First-principles data

polar Pca2₁ HfO$_2$ containing Ca on 3.12% of cation sites together with compensating O-site vacancies on 1.56% of O sites, +3% biaxially strained (111) film, disorder represented by a single Hf$_{31}$CaO$_{63}$ SQS, concerted polarization flip via Pbcm as the oxygens pass between cations from one side of their plane to the other; r²SCAN+rVV10 (remark: this method missed its lab check; real films switch at far lower fields); intrinsic switching field from the maximum slope of the energy path, forward: 19.0 MV/cm; intrinsic coercive field from the maximum slope of the switching path, backward: 17.7 MV/cm
polar orthorhombic (Pca21) HfO2 with Sc on 6.25% of the cation sites and compensating vacancies on 1.56% of the O sites, (001) film at -3% biaxial strain, one quasi-random Hf30Sc2O63 cell, uniform polarization reversal through the tetragonal structure; DFT-r2SCAN (remark: the same calculation in r2SCAN+rVV10 missed its lab check; real films switch at far lower fields); intrinsic switching field from the maximum slope of the energy path, forward: 16.7 MV/cm; intrinsic coercive field from the maximum slope of the switching path, backward: 16.0 MV/cm
wurtzite GaN with B on 4.17% of the cation sites, (0001) film at -2% biaxial strain, one quasi-random Ga46B2N48 cell, uniform polarization reversal through the layered hexagonal structure; DFT-r2SCAN (remark: the same calculation in r2SCAN+rVV10 missed its lab check; real films switch at far lower fields); intrinsic switching field from the maximum slope of the energy path, forward: 51.4 MV/cm; intrinsic coercive field from the maximum slope of the switching path, backward: 51.4 MV/cm
polar orthorhombic (Pca21) ZrO2 with Mg on 3.12% of the cation sites and compensating vacancies on 1.56% of the O sites, (001) film at 0% biaxial strain, one quasi-random Zr31MgO63 cell, uniform polarization reversal with the polar and spacer layers swapping roles; DFT-r2SCAN (remark: the same calculation in r2SCAN+rVV10 missed its lab check; real films switch at far lower fields); intrinsic switching field from the maximum slope of the energy path, forward: 8.3 MV/cm; intrinsic coercive field from the maximum slope of the switching path, backward: 6.0 MV/cm
Pca2₁ ZrO$_2$ with 6.25% Ge on the cation sites, film orientation (111), biaxial strain -2%, one Zr$_{30}$Ge$_2$O$_{64}$ SQS, switching path: uniform, polar ↔ spacer layer swap; DFT (LDA) (remark: the same calculation in r2SCAN+rVV10 missed its lab check; probably an upper bound; real films switch at far lower fields); intrinsic switching field from the maximum slope of the energy path, forward: 9.1 MV/cm; intrinsic coercive field from the maximum slope of the switching path, backward: 9.1 MV/cm
wurtzite AlN co-doped with Mg (25% of cation sites) and Si (25% of cation sites), zero external stress, single Al$_{24}$Mg$_{12}$Si$_{12}$N$_{48}$ SQS cell, concerted ferroelectric switching via layered hexagonal geometry; DFT-r2SCAN (remark: the same calculation in r2SCAN+rVV10 missed its lab check; real films switch at far lower fields); intrinsic switching field from the maximum slope of the energy path, forward: 36.5 MV/cm; intrinsic coercive field from the maximum slope of the switching path, backward: 34.8 MV/cm
Pca2₁ ZrO$_2$ with 6.25% Ce on the cation sites, 0% biaxially strained (111) film, disorder represented by a single Zr$_{30}$Ce$_2$O$_{64}$ SQS, concerted polarization flip via Pbcm as the oxygens pass between cations from one side of their plane to the other; r²SCAN+rVV10 (remark: this method missed its lab check; real films switch at far lower fields); intrinsic switching field from the maximum slope of the energy path, forward: 13.5 MV/cm; intrinsic coercive field from the maximum slope of the switching path, backward: 13.5 MV/cm
wz-AlN with a cation-site Sc concentration of 41.7%, (0001) thin film, in-plane biaxial strain 0%, one Al$_{28}$Sc$_{20}$N$_{48}$ quasirandom supercell, homogeneous ferroelectric switching along the path through the planar h-BN-like configuration; DFT-PBEsol (remark: the same calculation in r2SCAN+rVV10 missed its lab check; real films switch at far lower fields); intrinsic switching field from the maximum slope of the energy path, forward: 13.6 MV/cm; intrinsic coercive field from the maximum slope of the switching path, backward: 13.8 MV/cm